Calculated properties

gaseous BMe2(tBu), name: (tert-butyl)dimethylborane | binary-encounter-Bethe (BEB) theory on G0W0 levels//ωB97X-D3(BJ) (remark: not checked against measurements) | Maxwellian EII rate coefficient at kT_e = 2 eV: 3.4e-16 m³/s | Maxwellian EII rate coefficient at kT_e = 3 eV: 3.3e-15 m³/s | Maxwellian EII rate coefficient at kT_e = 5 eV: 2.5e-14 m³/s | Maxwellian EII rate coefficient at kT_e = 10 eV: 1.4e-13 m³/s
gaseous SiH2(iPr), name: dihydrido(isopropyl)silicon | binary-encounter-Bethe (BEB) theory on G0W0 levels//ωB97X-D3(BJ) (remark: not checked against measurements) | Maxwellian EII rate coefficient at kT_e = 2 eV: 4.7e-16 m³/s | Maxwellian EII rate coefficient at kT_e = 3 eV: 3.3e-15 m³/s | Maxwellian EII rate coefficient at kT_e = 5 eV: 2e-14 m³/s | Maxwellian EII rate coefficient at kT_e = 10 eV: 1e-13 m³/s
gaseous AlH3(PMe3), name: trihydrido(trimethylphosphine)aluminium | binary-encounter-Bethe (BEB) theory on Hartree-Fock orbitals with an ωB97M-V threshold (remark: not checked against measurements) | Maxwellian EII rate coefficient at kT_e = 2 eV: 5e-16 m³/s | Maxwellian EII rate coefficient at kT_e = 3 eV: 3.9e-15 m³/s | Maxwellian EII rate coefficient at kT_e = 5 eV: 2.4e-14 m³/s
gaseous InCl3(NHMe2), name: trichloro(dimethylamine)indium | binary-encounter-Bethe (BEB) theory on G0W0 levels//ωB97X-D3(BJ) (remark: not checked against measurements) | Maxwellian EII rate coefficient at kT_e = 2 eV: 4.4e-16 m³/s | Maxwellian EII rate coefficient at kT_e = 3 eV: 4.1e-15 m³/s | Maxwellian EII rate coefficient at kT_e = 5 eV: 2.9e-14 m³/s | Maxwellian EII rate coefficient at kT_e = 10 eV: 1.5e-13 m³/s
gaseous AsF2, name: arsenic difluoride | binary-encounter-Bethe (BEB) theory on G0W0 levels//ωB97X-D3(BJ) (remark: not checked against measurements) | Maxwellian EII rate coefficient at kT_e = 2 eV: 1.1e-16 m³/s | Maxwellian EII rate coefficient at kT_e = 3 eV: 8.4e-16 m³/s | Maxwellian EII rate coefficient at kT_e = 5 eV: 5.6e-15 m³/s | Maxwellian EII rate coefficient at kT_e = 10 eV: 3.2e-14 m³/s
gaseous P(SiH3)2, name: bis(silyl)phosphorus | binary-encounter-Bethe (BEB) theory on G0W0 levels//ωB97X-D3(BJ) (remark: not checked against measurements) | Maxwellian EII rate coefficient at kT_e = 2 eV: 4.7e-16 m³/s | Maxwellian EII rate coefficient at kT_e = 3 eV: 3.7e-15 m³/s | Maxwellian EII rate coefficient at kT_e = 5 eV: 2.3e-14 m³/s | Maxwellian EII rate coefficient at kT_e = 10 eV: 1.1e-13 m³/s
gaseous AlH(NMe2)2, name: bis(dimethylamido)hydridoaluminium | binary-encounter-Bethe (BEB) theory on G0W0 levels//ωB97X-D3(BJ) (remark: not checked against measurements) | Maxwellian EII rate coefficient at kT_e = 2 eV: 7.1e-16 m³/s | Maxwellian EII rate coefficient at kT_e = 3 eV: 5e-15 m³/s | Maxwellian EII rate coefficient at kT_e = 5 eV: 3e-14 m³/s | Maxwellian EII rate coefficient at kT_e = 10 eV: 1.5e-13 m³/s
gaseous IrCp(chd), name: (1,3-cyclohexadiene)(cyclopentadienyl)iridium | binary-encounter-Bethe (BEB) theory on G0W0 levels//ωB97X-D3(BJ) (remark: not checked against measurements) | Maxwellian EII rate coefficient at kT_e = 2 eV: 2.3e-15 m³/s | Maxwellian EII rate coefficient at kT_e = 3 eV: 1.3e-14 m³/s | Maxwellian EII rate coefficient at kT_e = 5 eV: 6.7e-14 m³/s | Maxwellian EII rate coefficient at kT_e = 10 eV: 2.9e-13 m³/s
gaseous SiClBr2, name: dibromochlorosilyl radical | binary-encounter-Bethe (BEB) theory on G0W0 levels//ωB97X-D3(BJ) (remark: not checked against measurements) | Maxwellian EII rate coefficient at kT_e = 2 eV: 4.3e-16 m³/s | Maxwellian EII rate coefficient at kT_e = 3 eV: 3.6e-15 m³/s | Maxwellian EII rate coefficient at kT_e = 5 eV: 2.3e-14 m³/s | Maxwellian EII rate coefficient at kT_e = 10 eV: 1.2e-13 m³/s
gaseous MgF2, name: magnesium difluoride | binary-encounter-Bethe (BEB) theory on G0W0 levels//ωB97X-D3(BJ) (remark: not checked against measurements) | Maxwellian EII rate coefficient at kT_e = 2 eV: 2.9e-17 m³/s | Maxwellian EII rate coefficient at kT_e = 3 eV: 4e-16 m³/s | Maxwellian EII rate coefficient at kT_e = 5 eV: 3.8e-15 m³/s | Maxwellian EII rate coefficient at kT_e = 10 eV: 2.5e-14 m³/s
gaseous Ni(CNMe), name: (methyl isocyanide)nickel | binary-encounter-Bethe (BEB) theory on G0W0 levels//ωB97X-D3(BJ) (remark: not checked against measurements) | Maxwellian EII rate coefficient at kT_e = 2 eV: 1.9e-15 m³/s | Maxwellian EII rate coefficient at kT_e = 3 eV: 7.8e-15 m³/s | Maxwellian EII rate coefficient at kT_e = 5 eV: 3e-14 m³/s | Maxwellian EII rate coefficient at kT_e = 10 eV: 1.1e-13 m³/s
gaseous MgCp(OSiMe3), name: (cyclopentadienyl)(trimethylsiloxo)magnesium | binary-encounter-Bethe (BEB) theory on G0W0 levels//ωB97X-D3(BJ) (remark: not checked against measurements) | Maxwellian EII rate coefficient at kT_e = 2 eV: 8.8e-16 m³/s | Maxwellian EII rate coefficient at kT_e = 3 eV: 6.7e-15 m³/s | Maxwellian EII rate coefficient at kT_e = 5 eV: 4.2e-14 m³/s | Maxwellian EII rate coefficient at kT_e = 10 eV: 2.1e-13 m³/s
gaseous GeCl2(OMe), name: dichloro(methoxo)germanium | binary-encounter-Bethe (BEB) theory on G0W0 levels//ωB97X-D3(BJ) (remark: not checked against measurements) | Maxwellian EII rate coefficient at kT_e = 2 eV: 2.9e-16 m³/s | Maxwellian EII rate coefficient at kT_e = 3 eV: 2.6e-15 m³/s | Maxwellian EII rate coefficient at kT_e = 5 eV: 1.9e-14 m³/s | Maxwellian EII rate coefficient at kT_e = 10 eV: 1e-13 m³/s
gaseous Hf(NH2)3, name: triamidohafnium | binary-encounter-Bethe (BEB) theory on G0W0 levels//ωB97X-D3(BJ) (remark: not checked against measurements) | Maxwellian EII rate coefficient at kT_e = 2 eV: 1.9e-15 m³/s | Maxwellian EII rate coefficient at kT_e = 3 eV: 8.2e-15 m³/s | Maxwellian EII rate coefficient at kT_e = 5 eV: 3.4e-14 m³/s | Maxwellian EII rate coefficient at kT_e = 10 eV: 1.3e-13 m³/s
gaseous Si(OMe), name: methoxosilicon | binary-encounter-Bethe (BEB) theory on G0W0 levels//ωB97X-D3(BJ) (remark: not checked against measurements) | Maxwellian EII rate coefficient at kT_e = 2 eV: 8.4e-16 m³/s | Maxwellian EII rate coefficient at kT_e = 3 eV: 4e-15 m³/s | Maxwellian EII rate coefficient at kT_e = 5 eV: 1.8e-14 m³/s | Maxwellian EII rate coefficient at kT_e = 10 eV: 7.1e-14 m³/s
gaseous MgCp2, name: bis(cyclopentadienyl)magnesium | binary-encounter-Bethe (BEB) theory on G0W0 levels//ωB97X-D3(BJ) (remark: not checked against measurements) | Maxwellian EII rate coefficient at kT_e = 2 eV: 1.3e-15 m³/s | Maxwellian EII rate coefficient at kT_e = 3 eV: 8.4e-15 m³/s | Maxwellian EII rate coefficient at kT_e = 5 eV: 4.5e-14 m³/s | Maxwellian EII rate coefficient at kT_e = 10 eV: 2.1e-13 m³/s